N at a regular Si–Si bond near the interface of SiO₂ on Si₀.₅Ge₀.₅(001) held at the Si lattice constant by strain, in the Si₀.₅Ge₀.₅, 1.6 Å away from interface 1 by HISS (remark: one site in one model; one charge is only metastable; the defect moves or rebonds away from this site; its rebonding leaves an atom further out short of a bond; the same calculation in HSE06 missed its lab check) → +1/0 CTL relative to the Si₀.₅Ge₀.₅ VBM 1.00 eV
Ge vacancy close to the interface of a Si₀.₅Ge₀.₅ epilayer pseudomorphically strained to Si(001), distance from interface 1 into Si₀.₅Ge₀.₅ = 2.1 Å, 4 bonds to Si by HSE06 (remark: one site in one model; a nearby site is lower; a lower state of another sort isn't counted; this method missed its lab check) → 0/-1 CTL relative to the Si₀.₅Ge₀.₅ VBM 0.36 eV, trap depth below the Si₀.₅Ge₀.₅ conduction band edge, 0/-1 transition 0.38 eV, 0/-1 trap level above the silicon valence band edge 0.87 eV, depth of the (0/-1) transition level below the Si conduction band edge 0.25 eV